Calculations on Sc2Mn17C2 (space group C2/m) with r²SCAN yield a local magnetic moment on C of -0.11 Bohr magnetons.
With r²SCAN, we obtain for Np4PuS10 (space group I4/m) a local magnetic moment on Np of 2.95 Bohr magnetons and a local magnetic moment on Pu of 4.16 Bohr magnetons.
Calculations on Y2VCo16 (space group R3m) with r²SCAN yield a local magnetic moment on V of -1.33 Bohr magnetons.
With r²SCAN, we obtain for Pu3PbH (space group Pm-3m) a local magnetic moment on Pu of 4.84 Bohr magnetons, a local magnetic moment on Pb of -0.25 Bohr magnetons and a local magnetic moment on H of 0.14 Bohr magnetons.
Calculations on Tl2CeU2Se6 (space group C2/m) with r2SCAN+rVV10 yield a local magnetic moment on Ce of 1.03 Bohr magnetons and a local magnetic moment on U of 2.34 Bohr magnetons.
Calculations on Ba3Sc2PuO9 (space group P-3m1) with r2SCAN+U yield a local magnetic moment on Pu of 2.10 Bohr magnetons.
Calculations on Mn3Co (space group Cmcm) with r²SCAN yield a local magnetic moment on Co of 1.55 Bohr magnetons.
With r²SCAN, we obtain for Cu6CoSnS8 (space group F-43m) a local magnetic moment on Cu of -0.08 Bohr magnetons and a local magnetic moment on Co of 2.05 Bohr magnetons.
With r²SCAN, we obtain for YSc3 (space group Pmm2) a local magnetic moment on Y of 0.29 Bohr magnetons.
With r²SCAN, we obtain for K3Ca2PtO6 (space group C2/m) a local magnetic moment on Pt of 0.34 Bohr magnetons.
With r2SCAN+U, we obtain for FeGa2SnO6 (space group P1) a local magnetic moment on Fe of 3.41 Bohr magnetons.
Calculations on Cs3Rb2UO6 (space group C2/m) with r²SCAN yield a local magnetic moment on U of 0.05 Bohr magnetons.
Calculations on Co5Zn (space group P-62m) with r²SCAN yield a local magnetic moment on Zn of -0.05 Bohr magnetons.
Calculations on Li3Mn2NpSe6 (space group C2/m) with r²SCAN yield a local magnetic moment on Mn of 4.22 Bohr magnetons and a local magnetic moment on Np of 3.15 Bohr magnetons.
With r²SCAN, we obtain for CrPaSe4 (space group C2/c) a local magnetic moment on Cr of 2.87 Bohr magnetons and a local magnetic moment on Pa of 0.13 Bohr magnetons.
Calculations on Ca2CeN2 (space group R-3m) with r2SCAN+rVV10 yield a local magnetic moment on Ce of 0.52 Bohr magnetons and a local magnetic moment on N of -0.03 Bohr magnetons.
With r²SCAN, we obtain for Ce4UN5 (space group I4/mmm) a local magnetic moment on U of -1.51 Bohr magnetons.
Calculations on Ta3VMn4 (space group P4/mmm) with r²SCAN yield a local magnetic moment on V of -1.88 Bohr magnetons.
Calculations on KNiBr4 (space group P-1) with r2SCAN+U+rVV10 yield a local magnetic moment on Ni of 1.45 Bohr magnetons.
With r2SCAN+U, we obtain for Mg7NiSi4O16 (space group P-1) a local magnetic moment on Ni of 1.70 Bohr magnetons.
With r2SCAN+U, we obtain for VSb3(PO4)6 (space group R3) a local magnetic moment on V of 1.56 Bohr magnetons.
With r²SCAN, we obtain for Ti3Fe20B6 (space group Fm-3m) a local magnetic moment on B of -0.20 Bohr magnetons.
Calculations on CaIn2UTe4 (space group P2/m) with r2SCAN+rVV10 yield a local magnetic moment on U of 2.37 Bohr magnetons.
Calculations on Gd2PuO6 (space group P-3m1) with r²SCAN yield a local magnetic moment on Gd of 6.86 Bohr magnetons and a local magnetic moment on Pu of 1.99 Bohr magnetons.